Computed values

HSE06 (partly with r2SCAN force constants) + T-matrix and Boltzmann transport run on corundum (Al2O3), point defect Mg_Al, -1 charge state, 1 × 10²⁰ defects per cm³, at 300 K within the relaxation time approximation, excluding scattering by free carriers (remark: the same calculation in r2SCAN missed its lab check on dopants that give free carriers; the defect's scattering is probably a little low) finished: phonon frequency at 50% cumulative lattice thermal conductivity = 4.8 THz, phonon mean free path (MFP) at which cumulative κ reaches 50% of the total = 52 nm
rev-vdW-DF2//r2SCAN+rVV10 run on H-terminated Si(001)-(2×1), reaction SiCl2(g) + H* → SiHCl2* (insertion in a surface bond) at a surface Ge atom next to Si, surface cell area 2.36 nm² (remark: not checked against measurements) finished: activation barrier relative to the adsorbed state = 0.69 eV, ETS relative to separated reactants = 0.10 eV, backward reaction barrier = 1.97 eV, energetic span of the reaction path (largest rise from any state to a later one) = 0.69 eV
rev-vdW-DF2 run on (dimethylamino)trimethylsilane adsorbed on clean Ru(0001), molecularly adsorbed at 0.99 per nm² (remark: the same calculation in r2SCAN+rVV10 missed its lab check) finished: electronic adsorption energy ΔE_ads, exothermic negative = -1.15 eV
LAK on r2SCAN geometries run on low-density a-InGaZnO4 model with ρ = 4.75 g·cm⁻³, In atom (neighbours O at 2.04, 2.07, 2.14, 2.16 and 2.30 Å; nearest metal Ga at 2.99 Å; 3.68 Å from the defect) at an O vacancy holding one H (charge 0; as H on metal; the missing O was bonded to 2 In and 1 Ga; nearest metals Ga at 1.7 Å, In at 2.7 Å, Zn at 3.3 Å, Ga at 3.3 Å and In at 3.4 Å) (remark: a learned potential made the glass) finished: local s spin magnetization inside the PAW sphere = 0.002 electrons, p-projected spin density integrated over the atomic PAW sphere = 0.001 electrons, d contribution to the atomic spin moment inside the PAW sphere = 0.000 electrons
rev-vdW-DF2 run on substitutional In at a site 4.6 Å below the Nb(110) surface (remark: this method missed its lab check on pure metals) finished: reaction energy of In-for-Nb substitution by InH3 gas, with 3/2 H2(g) and solid Nb as by-products = -2.26 eV
rev-vdW-DF2 run on the reaction CNH2* → CNH* + H* on Ru/Si-terminated CsCl-type RuSi(110) (remark: not checked against measurements) finished: reaction energy for separately adsorbed reactants and products = 0.25 eV
ωB97X-D3(BJ) run on gaseous RuI(CO)4, name: tetracarbonyliodoruthenium finished: ZPE = 0.925 eV
r2SCAN-D4/SMD//B3LYP-D4 run on aqueous reaction Si(OH)2NH(SiH2NH) (ring cluster model of silicon nitride) + H3O⁺ with acid hydrolysis of the Si–N bond at Si(OH)2-NH, extra explicit waters: 3, etchant: 1 M, mechanism: associative (remark: this method missed its lab check; the change with temperature is unreliable; ωB97M-V's Si-N barriers are far below those from measured etch rates) finished: log10 k (Eyring, per bond, k in s⁻¹, 80 °C, 1 M etchant) = 10.3, log10 k (Eyring, per bond, k in s⁻¹, 160 °C, 1 M etchant) = 9.2